Task: estimate the PBEsol result for the point defect Sn_Ga in rhombohedral Sc2InGaO6 (space group R3, No. 146) (site fraction 1/4).
Answer: ΔE_sub 2.1 eV

Q: What does MACE-MPA-0 (machine-learned potential) give for the point defect Bi_Sn (site 2 of 2) in orthorhombic Sn3GeO8 (space group Immm, No. 71) (site fraction 1/6)?
A: The ΔE_sub is 2.6 eV.